LiIn (P4/mmm); revPBE (remark: without LO-TO splitting); highest optical phonon frequency at Γ 304 cm⁻¹